Calculated properties

Compound & Space group & Case & Method & Remark & Result \\
\hline
Ga$_{3}$Ni$_{2}$Co & P4/mmm, no. 123 & substitutional platinum impurity at the cobalt site, sublattice concentration 1/4 & PBEsol & - & mean density of states in a window of roughly ±0.4 eV centred on E$_{F}$ 0.515 states/eV per atom; spin polarization near the Fermi level 1.48 %; net spin magnetization integrated over the cell 1.285 μB; largest atomic spin magnetic moment 0.492 μB \\
CuRu$_{2}$Sc$_{3}$ & P4/mmm, no. 123 & - & PBEsol & - & cell volume per atom 16 Å3/atom \\
MgCa$_{5}$(110) surface & P4/mmm, no. 123 & d$_{slab}$ = 11.1 Å & r2SCAN & - & surface energy γ 0.5 J/m² \\
InAsP$_{2}$Se$_{6}$ & P2$_{1}$, no. 4 & - & HSE06 & - & density 4.191 g cm⁻³; average nearest-neighbor distance ⟨d$_{NN}$⟩ 2.302 Å; lattice parameter a 6.844 Å; unit cell dimension b 8.297 Å; length of lattice vector c 10.14 Å; interaxial angle β in the conventional cell 93.05 deg \\
ZnNi$_{2}$Mn(110) surface & Fm$\bar{3}$m, no. 225 & d$_{slab}$ = 4.0 Å & PBEsol+DMFT & - & max. long-lived d moment (PM state) 3.894 μB; maximum equal-time d-shell moment 3.971 μB \\
Cu2MnGeS4 & I-42m & Cd substituting for Cu, 1 in 8 & r2SCAN+rVV10 & doubtful: it includes the strain energy of another functional's geometry & substitutional energy 0.5 eV \\
FeRu3Co2Ni2 & Fmm2 & - & PBEsol & - & density 10.68 g cm⁻³; average nearest-neighbor distance ⟨d$_{NN}$⟩ 2.509 Å; lattice parameter a 5.075 Å; unit cell dimension b 7.199 Å; length of lattice vector c 10.12 Å; mean bond length at the Ru site for 12-fold coordination 2.540 Å \\
Bi$_{2}$Sb$_{4}$Se$_{4}$Te$_{5}$ & P1, no. 1 & - & r2SCAN+D3(BJ) & - & lattice parameter a 4.210 Å; unit cell dimension b 10.42 Å; length of lattice vector c 11.13 Å \\
2H-niobium diselenide & P6$_{3}$/mmc, no. 194 & substitutional palladium impurity at the niobium site, sublattice concentration 1/8 & r2SCAN+D3(BJ) & - & lattice parameter a 3.439 Å; length of lattice vector c 12.90 Å; average bond length at the dopant site (6 nearest neighbors) 2.636 Å; relative variation of the volume per atom -1.077 % \\
LaIr2Ge2 & P4/nmm & (100) surface, 4.3 Å film & PBEsol & - & work function 4.0 eV \\
In$_{2}$SeS & - & two-dimensional (2D) nanosheet & r2SCAN & - & calculated VBM–CBM gap 2.1 eV \\
AlFe$_{2}$ & I4$_{1}$/amd, no. 141 & - & LDA & - & mean density of states in a window of roughly ±0.4 eV centred on E$_{F}$ 0.918 states/eV per atom; spin polarization near the Fermi level -47.55 %; largest atomic spin magnetic moment 2.180 μB \\
calcium nitride bromide (Ca$_{2}$NBr) & R$\bar{3}$m, no. 166 & (11$\bar{2}$0) facet, d$_{slab}$ = 5.5 Å & rSCAN & - & VBM depth below vacuum 3.0 eV \\
AlIn$_{2}$Sb$_{3}$(100) surface & Cmc2$_{1}$, no. 36 & d$_{slab}$ = 8.9 Å & PBEsol & - & mean density of states in a window of roughly ±0.2 eV centred on E$_{F}$ 0.421 states/eV per atom \\
gadolinium cuprate (Gd$_{2}$CuO$_{4}$) & Cmce, no. 64 & neutral gadolinium on the copper site, 28 atoms per supercell & PBEsol & - & mean density of states in a window of roughly ±0.4 eV centred on E$_{F}$ 0.091 states/eV per atom; spin polarization near the Fermi level -0.08 %; net spin magnetization integrated over the cell 63 μB; largest atomic spin magnetic moment 6.845 μB \\
Mo4SSe6Te & P3m1 & neutral Te interstitial, 48-atom cell, from the pure elements & LDA & doubtful: it includes the strain energy of another functional's geometry & E$_{f}$ 2.0 eV \\